r2SCAN gives orthorhombic Ca2AuAl [Amm2, orthorhombic] a width of the energy range where the principal components of Re ε differ in sign of 0.00 eV and a mean imaginary dielectric constant ε₂ due to interband transitions at wavelengths of 800 to 2500 nm of 26.